The initial uptake of bis(ethylcyclopentadienyl)ruthenium with no inhibitor on bare Ru(0001) versus hydroxylated rutile SnO2(110), with 4.7 terminal OH and 4.7 bridging OH per nm² (at 10 Pa precursor) was studied in transition-state theory on optB88-vdW//r2SCAN+rVV10 (no better than guessing on published processes) (remark: r2SCAN+rVV10 missed its lab check on sticking probabilities; first steps on ideal surfaces, not a film's selectivity; this approach missed its lab check on selectivity; uptake on Ru(0001) may be too high), where its log10 of the uptake rate on Ru(0001) over that on SnO2 (150 °C) equals 13.5, its log10 of the uptake rate on Ru(0001) over that on SnO2 (250 °C) equals 11.7 and its log10 of the uptake rate on Ru(0001) over that on SnO2 (350 °C) equals 10.4.